Calculated properties

We ran r²SCAN+rVV10 on the etch step (*Si)2SiBr2 + HBr(g) → (*Si)SiBr3 + *SiH (HBr breaking the Si-Si back bond; once the site has reacted with 1 HBr) on Si(111), with one Br on each top Si atom (1.15 nm² cell) (remark: includes the strain of a crowded layer) and found that its ΔZPE_ads (before reaction) is 0.03 eV.
We ran r²SCAN+rVV10 on the reaction O-H* + HfCl4 → O-HfCl3* + HCl (first ligand exchange) on hydroxylated wurtzite ZnO(0001), with 5.6 bridging OH per nm² (1.08 nm² cell) (remark: a more strongly bound state lies off this path; the polar slab has an unscreened field) and found that its zero-point vibrational energy (ZPVE) correction to the adsorption energy of the reactant before it reacts is 0.06 eV.